DFT results

At the r²SCAN level, Co₂MnV(110) (space group #225) shows a surface energy σ of 2.54 J m-2.
At the r2SCAN+rVV10 level, the (10-14) surface of SrSnSe2 (space group R-3m) shows a surface energy σ of 0.38 J m-2.
At the r2SCAN+rVV10 level, Ca3TeSe2 (space group Immm) shows a bulk modulus K of 49 GPa.
According to the study of a defect (r2SCAN+rVV10, against HSE06's band edges), interstitial H in Mg2In2SeS4 (space group P-3m1) has a defect formation energy at mid-gap under the most favorable growth conditions of 1.13 eV.
According to GGA-PBEsol, Pd₁₇Se₁₄ (space group #65) has an average volume per atom of 18.5 A^3/atom.
According to HSE06+D3, TaIBr3 (space group C2/m) has a theoretical minimum direct band gap of 1.83 eV, a theoretical band-gap energy (incl. SOC) of 1.73 eV, a density ρ of 6.17 g/cm^3 and an E_hull (compound itself excluded from the hull) of 4 meV per atom.
According to r²SCAN, Hf₂CaLi₂N₄ (space group #166) has a modulus of elasticity in shear of 134 GPa and a Young modulus of 316 GPa.
According to HSE06+D3, SnMgS₂ (space group #11) has a theoretical electronic band gap of 1.42 eV.